Simulation summary

c-C(CH₂CH₃)CH₂CH₂CH₂CH₂CH₂/Ru(101̄5) by rev-vdW-DF2 (remark: this method missed its lab check) → ΔEf [CH₄(g)/H₂(g) reference] 4.26 eV
H2O/2OH defect from one additional water molecule in a-InGaZnO₄ (270 K/ps quench), at a site beside a void where it rests at charge 0 as two hydroxyls, with O bonded to Ga at 1.88 Å, In at 2.14 Å, and O bonded to Ga at 1.90 Å, In at 2.24 Å, Fermi level at the conduction band minimum, against water vapour by r²SCAN (remark: a learned potential made the glass; not checked against measurements, and a related check on crystals missed; without dispersion; one site in one model; includes a lasting rearrangement of the glass) → defect formation energy E^f[X^q] for q = 0 -1.48 eV